Task: estimate the WC result for ZnCd₂Te₃ (space group C2, no. 5).
Answer: effective mass of electrons 0.06 mₑ

Task: estimate the r²SCAN result for AlGa2B3N3P3 (space group P31m).
Answer: effective mass of electrons 0.26 mₑ

Task: estimate the PBE+D3(BJ) result for ordered Ga₀.₂Al₀.₈As (space group I4̄, no. 82) (remark: doubtful).
Answer: effective mass of electrons 0.34 mₑ

Q: What does r2SCAN+D3(BJ) give for Ga₂Al₆Te₃Se₅ (space group Pm, no. 6) (remark: doubtful)?
A: The effective mass of electrons is 0.47 mₑ.

Task: estimate the rev-vdW-DF2 result for a 2D slab of Sc₂Ge₂S₅ (space group P3̄m1, no. 164) (1-layer).
Answer: effective mass of electrons 0.26 mₑ

Task: estimate the rev-vdW-DF2 result for a sheet of Sb2S3 (space group R-3m) (2 layers).
Answer: effective mass of electrons 0.15 mₑ

Task: estimate the DFT-LDA result for TaVMoWO11 (space group R3m).
Answer: effective mass of electrons 0.68 mₑ

Task: estimate the GGA-PBE result for Ca₃SSe₂ (space group P6̄m2, no. 187).
Answer: effective mass of electrons 0.57 mₑ

Task: estimate the optB88-vdW result for a 2D slab of CdI2-type hafnium disulfide (2L).
Answer: effective mass of electrons 0.47 mₑ

Task: estimate the GGA-PBE result for ordered PbSe₀.₂Te₀.₈ (space group C2/m, no. 12) (remark: doubtful).
Answer: effective mass of electrons 0.13 mₑ

Q: What does LAK give for Sn₃VO₈ (space group Immm, no. 71)?
A: The effective mass of electrons is 2.89 mₑ.

Task: estimate the GGA-PBEsol result for BaSrZrTiO6 (space group F-43m).
Answer: effective mass of electrons 0.58 mₑ